With HSE06 ΔSCF on r2SCAN+rVV10 geometries, we obtain for a surface O atom (bonded to Si, and to Hf of the adsorbate; 0.3 Å below the adsorbate-free surface's top heavy atom) beside the adsorbed product of the step O-Hf(NEtMe)3* + N2H4 → O-Hf(NEtMe)2(NHNH2)* + HNEtMe (earlier: Hf(NEtMe)4 binds at O-H and loses NEtMe as HNEtMe) on (101) face of alpha-cristobalite SiO2 carrying 4.9 hydroxyls per square nanometre as single silanols (areal coverage of 0.61 per square nanometer) (remark: its lab check passed, but had no case like this; the product may have lower forms) an O 1s binding energy (referenced to the vacuum level of the adsorbate-free surface, calibrated to one measured line) of 536.52 eV and an oxygen 1s core-electron binding energy shift (ΔCEBE) from the same level in the substrate of -1.43 eV.